First-principles data

compound & symmetry & case & method & result \\
\hline
Ru$_{5}$NbTa$_{2}$Ti$_{2}$ & P4/mmm & - & r²SCAN & cell parameter a 3.067 Å; cell parameter along the c axis 16.28 Å \\
PtFeHf$_{4}$ & P4/mcc & Ni$_\text{Fe}$ center, substitution level 1/4 & r²SCAN & cell parameter a 6.396 Å; cell parameter along the c axis 5.550 Å; ⟨d$_{NN}$⟩ (dopant site, 10-fold coordination) 2.688 Å; ΔV/V (per-atom volumes) -0.335 % \\
Heusler InNi$_{2}$Zr & Fm$\bar{3}$m & Ti$_\text{Zr}$ center, substitution level 1/8 & r²SCAN & cell parameter a 6.248 Å; ⟨d$_{NN}$⟩ (dopant site, 8-fold coordination) 2.611 Å; ΔV/V (per-atom volumes) -1.105 % \\
BeZn3Te4 & P3m1 & - & r²SCAN & cell parameter a 4.235 Å; cell parameter along the c axis 13.98 Å \\